compound  symmetry  theory  perceptual lightness L*  CIELAB red-green coordinate a*  CIELAB b* (+ yellow, − blue)  CIE 1976 a,b chroma
NbMnCoIr  Pmmm, no. 47  DFT-r2SCAN  78  1  -4  4
Sc2Ir5GaSi2  P4/mbm, no. 127  DFT-r2SCAN  77  1  7  8
NiPtZn3  C2/c, no. 15  DFT-r2SCAN  81  -1  3  3
Ba3ZrRu2O9  P63/mmc, no. 194  DFT-r2SCAN  58  2  17  17